According to HSE, an Ir4Co5(110) slab (space group I4/mmm, tetragonal) (11.0-Å-thick slab) has an electronic density of states near the Fermi level (within about 0.2 eV) of 0.452 states/eV per atom, a spin polarisation in the vicinity of the Fermi level of 3.75 % and a maximum atom-resolved spin moment of 2.197 μ_B.

At the vdW-DF-cx level, a film with its surfaces parallel to the (100) planes of IrNi4 (approximately 8 Å thick, {310} in cubic notation, with copper replacing the outermost nickel) shows an electronic density of states near the Fermi level (within about 0.2 eV) of 1.587 states/eV per atom, a spin polarisation in the vicinity of the Fermi level of -17.77 % and a maximum atom-resolved spin moment of 0.592 μ_B.

According to r2SCAN+rVV10, the (110) surface of TaMn2Ge (space group Fm-3m) (8.3 Å film) has an electronic density of states near the Fermi level (within about 0.2 eV) of 0.515 states/eV per atom, a spin polarisation in the vicinity of the Fermi level of -3.17 % and a maximum atom-resolved spin moment of 3.631 μ_B.

At the r2SCAN+SOC level, a V3W3Mo2(010) slab (space group Immm, orthorhombic) (10.9-Å-thick slab) shows an electronic density of states near the Fermi level (within about 0.2 eV) of 0.717 states/eV per atom.

According to r²SCAN, a film with its surfaces parallel to the (100) planes of Pd2ZnIn2 (thickness: approx. 10 Å, indexing: ordered cell, substitution: Mg for outermost In) has an electronic density of states near the Fermi level (within about 0.2 eV) of 0.307 states/eV per atom.

At the HISS level, a SrMg2InSn(100) slab (space group I4mm, tetragonal) (9.3-Å-thick slab) (remark: doubtful) shows an electronic density of states near the Fermi level (within about 0.2 eV) of 0.292 states/eV per atom.

According to LDA, a V4CrMn(110) slab (space group P4/mmm, tetragonal) (4.1-Å-thick slab) has an electronic density of states near the Fermi level (within about 0.2 eV) of 1.714 states/eV per atom.

According to r²SCAN, a film with its surfaces parallel to the (11-20) planes of NiCuAl3 (thickness of about 8 Å, with substitution of the outermost Al by Co) has an electronic density of states near the Fermi level (within about 0.2 eV) of 0.464 states/eV per atom, a spin polarisation in the vicinity of the Fermi level of -31.76 % and a maximum atom-resolved spin moment of 1.871 μ_B.

At the LDA level, Y2CuGa (space group P4/mmm) shows an electronic density of states near the Fermi level (within about 0.2 eV) of 0.764 states/eV per atom and an avg. Fermi velocity vF of 3.070 10⁵ m/s.

According to r2SCAN+SOC, an Au3AgCu2(101) slab (space group P4/mmm, tetragonal) (10.9-Å-thick slab) has an electronic density of states near the Fermi level (within about 0.2 eV) of 0.291 states/eV per atom.

According to rVV10, a sheet of ZrMoTe4 (space group Cm) (1 layer) (remark: doubtful: the average over energy may be far from the value at the Fermi level itself, and can even change the other way) has an electronic density of states near the Fermi level (within about 0.2 eV) of 0.781 states/eV per atom.

According to vdW-DF-cx, YNi2SiP (space group I4mm, tetragonal) has an electronic density of states near the Fermi level (within about 0.2 eV) of 0.429 states/eV per atom, a Hill shear modulus of 87.15 GPa, an aggregate Young's modulus Y (VRH) of 220.4 GPa, an elastic stiffness constant C11 of 265.6 GPa, an elastic stiffness constant C12 of 76.72 GPa and an elastic stiffness constant C13 of 114.6 GPa.

According to r2SCAN+SOC, LaSnSe (space group P4/nmm, tetragonal) has an electronic density of states near the Fermi level (within about 0.2 eV) of 0.429 states/eV per atom.

According to HSE, Mn3N (space group P-6m2, hexagonal) has an electronic density of states near the Fermi level (within about 0.2 eV) of 0.424 states/eV per atom and an avg. Fermi velocity vF of 4.362 10⁵ m/s.

At the LDA level, a two-dimensional (2D) nanosheet of TaSn2S4Se2 (space group C2/m, monoclinic) (1-layer) shows an electronic density of states near the Fermi level (within about 0.2 eV) of 0.209 states/eV per atom.

At the r²SCAN level, an YbPt3(111) slab (space group Pm-3m, cubic) (7.0-Å-thick slab) (remark: doubtful) shows an electronic density of states near the Fermi level (within about 0.2 eV) of 4.151 states/eV per atom.

At the HSE level, a CaIrGa3(100) slab (space group I4mm, tetragonal) (4.2-Å-thick slab) shows an electronic density of states near the Fermi level (within about 0.2 eV) of 0.541 states/eV per atom.

According to r²SCAN, a Sc3FeC4(010) slab (space group Immm, orthorhombic) (6.5-Å-thick slab) has an electronic density of states near the Fermi level (within about 0.2 eV) of 0.506 states/eV per atom, a spin polarisation in the vicinity of the Fermi level of 1.19 % and a maximum atom-resolved spin moment of 2.612 μ_B.

At the GGA-PBEsol level, a TiTaMoRh(110) slab (space group F-43m, cubic) (11.1-Å-thick slab) shows an electronic density of states near the Fermi level (within about 0.2 eV) of 0.654 states/eV per atom.

According to rev-vdW-DF2, a SrMg4(110) slab (space group I4/m, tetragonal) (10.2-Å-thick slab) has an electronic density of states near the Fermi level (within about 0.2 eV) of 0.703 states/eV per atom.

According to MVS, a BaSrPdGa(11-20) slab (space group R3m, rhombohedral) (4.4-Å-thick slab) has an electronic density of states near the Fermi level (within about 0.2 eV) of 0.814 states/eV per atom.

According to GGA-PBEsol, a Nb3Rh(110) slab (space group Fm-3m, cubic) (4.5-Å-thick slab) has an electronic density of states near the Fermi level (within about 0.2 eV) of 0.893 states/eV per atom.

At the HSE12 level, a CuTiGe(100) slab (space group I4/mmm, tetragonal) (10.8-Å-thick slab) shows an electronic density of states near the Fermi level (within about 0.2 eV) of 0.350 states/eV per atom.

At the r2SCAN+SOC level, the (100) surface of WP2 (space group Cmc21) (4.7 Å film) (remark: doubtful) shows an electronic density of states near the Fermi level (within about 0.2 eV) of 0.588 states/eV per atom.

At the GGA-PBEsol level, a film with its surfaces parallel to the (001) planes of ScGaAl (thickness: approx. 8 Å, indexing: ordered cell, substitution: In for outermost Ga) shows an electronic density of states near the Fermi level (within about 0.2 eV) of 0.637 states/eV per atom.

At the r²SCAN level, a RuRhCo(110) slab (space group I4mm, tetragonal) (9.3-Å-thick slab) shows an electronic density of states near the Fermi level (within about 0.2 eV) of 1.155 states/eV per atom, a spin polarisation in the vicinity of the Fermi level of -4.15 % and a maximum atom-resolved spin moment of 1.944 μ_B.

According to r²SCAN, a TiAu2Zn2(001) slab (space group Cmcm, orthorhombic) (4.3-Å-thick slab) has an electronic density of states near the Fermi level (within about 0.2 eV) of 0.605 states/eV per atom.

According to r²SCAN, a RhAl3(11-20) slab (space group P63/mmc, hexagonal) (6.4-Å-thick slab) has an electronic density of states near the Fermi level (within about 0.2 eV) of 0.325 states/eV per atom.

According to r²SCAN, a Hf2Zr2NbN5(110) slab (space group I4mm, tetragonal) (6.7-Å-thick slab) has an electronic density of states near the Fermi level (within about 0.2 eV) of 0.281 states/eV per atom.

At the HSE level, the (100) surface of Pd2Au8Al (space group C2/m) (6.9 Å film) shows an electronic density of states near the Fermi level (within about 0.2 eV) of 0.276 states/eV per atom.

According to GGA-PBEsol, the (11-20) surface of Mn4NiAuN2 (space group P-6m2) (7.0 Å film) has an electronic density of states near the Fermi level (within about 0.2 eV) of 0.823 states/eV per atom, a spin polarisation in the vicinity of the Fermi level of -25.32 % and a maximum atom-resolved spin moment of 2.730 μ_B.

According to HSE12, a Ti2Fe(110) slab (space group I4/mmm, tetragonal) (12.5-Å-thick slab) has an electronic density of states near the Fermi level (within about 0.2 eV) of 0.449 states/eV per atom.